Calculated properties

Calculations on Ti2Be [I4/mcm] with isotropic Eliashberg theory in PBEsol yield a superconducting critical temperature T_c from the isotropic Eliashberg equations of 0.1 K.

Calculations on Pd2SrAs2 [I4/mmm] with isotropic Eliashberg theory in PBEsol yield a superconducting critical temperature T_c from the isotropic Eliashberg equations of 1.6 K. Experiment gives it a superconducting temperature of 0.92 K (ThCr2Si2 type, collapsed tetragonal).

With isotropic Eliashberg theory in r2SCAN, we obtain for CuIn [P6/mmm] a superconducting critical temperature T_c from the isotropic Eliashberg equations of 0.0 K.

Calculations on Hf2NS [P63/mmc] with isotropic Eliashberg theory in PBEsol yield a superconducting critical temperature T_c from the isotropic Eliashberg equations of 4.3 K.